First-principles data

Zr3Se4Te2 (space group P3m1) by optB88-vdW → cell volume per atom 28 Å^3/atom
bcc nickel by LDA → net magnetization 0.3 μ_B/atom; vs experimental value: Ni (bcc, Im-3m): saturation moment per atom = 0.52 μB (film under 3.5 nm thick on GaAs(001))
lithium thiogallate (space group R3m, No. 160) by PBE → volumetric mass density 3.199 g/cm³, mean NN distance 2.430 Å, lattice constant a 3.603 Å, c lattice constant 19.50 Å, ⟨dNN⟩ (Li site, 5-fold coordination) 2.533 Å; vs experimental value: LiGaS2 (Pna21): density = 2.94 g/cm³ (calculated X-ray density)
WNbMo2 (space group P2/m, No. 10) by PBEsol → volumetric mass density 12.24 g/cm³, mean NN distance 2.735 Å, lattice constant a 2.743 Å, b 4.467 Å, c lattice constant 5.265 Å, angle between the a and c axes of the conventional cell 99.78 deg
SnCP2H5I3 (space group Amm2) by PBEsol → calculated energy gap 1.0 eV
Hf2GeTiO8 (space group P-4m2, No. 115) by PBE → cell volume per atom 11 Å^3/atom
ordered Hf0.5Zr0.5N (space group P-6m2, No. 187), -3% biaxial strain in the (0001) plane, other dimensions held by rSCAN (remark: doubtful) → average Fermi velocity 5.100 10⁵ m/s
ScGe2SbTe5 (space group P3m1, No. 156), -1.5% biaxial strain in the (0001) plane by PBE → calculated energy gap 0.4 eV